Within r2SCAN+rVV10, the reaction F* + H* → HF(g) (recombinative desorption) at two bonded surface atoms (Si-F and C-H) on otherwise H-terminated 4H-SiC(112̄0) (1.07 nm² surface cell) (remark: this method missed its lab check on barriers) is found to have an activation barrier of 3.98 eV, a reverse barrier (from the adsorbed products) of 0.05 eV and an overall barrier (largest rise from any state to a later one, desorption included) of 4.56 eV.

Within r2SCAN with semicore states, an O atom (bonded to 3 In and 1 Zn at 2.11 to 2.20 Å) in amorphous In-Ga-Zn oxide (In:Ga:Zn = 2:1:1) (defect-free, quenched sample 8) (remark: such values missed their lab check; a learned potential made the glass) is found to have a quadrupole coupling C_Q of ¹⁷O of -0.96 MHz.